Computed values

CaZn2As2 (11-20) (P-3m1), 4.2 Å film | GGA-PBE | E_vac − E_CBM 3.14 eV
CdSiNSb (11-20) (P3m1), 7.8 Å film | GGA-PBE | E_vac − E_CBM 3.83 eV
Sc2InN3 (10-10) (P-3m1), 8.4 Å film | GGA-PBEsol | E_vac − E_CBM 3.45 eV
YCl3 (yttrium trichloride) (C2/m), isolated sheet, 2 layers | PBE+D3(BJ) | E_vac − E_CBM 3.45 eV
PbSiGe2 (P3m1), (11-20) surface, 8.3 Å film | GGA-PBE | E_vac − E_CBM 4.39 eV
BaBiO2Cl (100) (Cmcm), 11.6 Å film | GGA-PBE | E_vac − E_CBM 4.34 eV
BC8 carbon (001), 4.5 Å film, hydrogen-capped | GGA-PBEsol | E_vac − E_CBM 1.11 eV
ordered HfSTe0.5Se0.5, isolated sheet | HSE06 hybrid DFT | E_vac − E_CBM 4.98 eV